## Y2Rh4Al3Ga [Amm2]
rSCAN results
density of states within about 0.4 eV of the Fermi energy: 0.462 states/eV per atom

## CuHfAs2 [R-3m]
SevenNet-l3i5 (machine-learned potential) results
remark: doubtful: it relaxed to a cell whose proportions differ from the given one's by over 8%
heat of formation: -0.4 eV/atom

## rock-salt lead selenide, -2.4% uniaxial strain along [111]
HSE06 results
lattice constant a: 6.157 Å
theoretical density: 8.151 g/cm^3
average nearest-neighbor distance: 3.078 Å
shortest Pb–neighbor distance in the first coordination shell: 3.078 Å
longest center-to-vertex distance in the Pb coordination polyhedron: 3.078 Å
mean lateral strain ε<sub>lat</sub>: 0.822 %
measured: unstrained PbSe (Fm-3m): density = 8.1 g/cm³ (300 K); unstrained PbSe (cubic, Fm-3m): a = 6.13 Å

## monoclinic yttrium(III) selenide [C2/m]
r²SCAN results
theoretical E<sub>gap</sub>: 1.6 eV

## tetragonal Zr<sub>2</sub>SiSb<sub>3</sub> [P-4m2]
HISS+SOC results
density of states within about 0.2 eV of the Fermi energy: 0.211 states/eV per atom

## Na3CdF6 [R3]
HSE06 results
theoretical E<sub>gap</sub>: 0.0 eV

## orthorhombic Ga<sub>2</sub>InP<sub>2</sub>Sb [Imm2]
GGA-PBEsol results
average volume per atom: 24 Å³/atom

## α-Ti [P63/mmc], +2.4% biaxial strain in the (10-10) plane, other dimensions held
HSE06 results
remark: without LO-TO splitting
maximum zone-center phonon frequency (no LO-TO splitting): 177 cm⁻¹

## Cd4ZnS5 [R3m]
SevenNet-l3i5+D3(BJ) (machine-learned potential) results
heat of formation: -0.7 eV/atom

## triclinic Cd<sub>2</sub>Mg<sub>2</sub>Se<sub>3</sub>S [P1]
optPBE-vdW results
energy relative to the composition-weighted average of MgCdSe<sub>2</sub> and MgCdS<sub>2</sub> in their Pc forms: -5.992 meV/atom

## hexagonal TaVCO [P-6m2]
HSE06 results
density of states within about 0.2 eV of the Fermi energy: 0.473 states/eV per atom
Fermi velocity averaged over the Fermi surface: 3.772 10⁵ m/s

## monoclinic InHg<sub>2</sub>CuS<sub>4</sub> [Cm], on the lattice of CuHg2InSe4
HSE06 results
theoretical E<sub>gap</sub>: 0.4 eV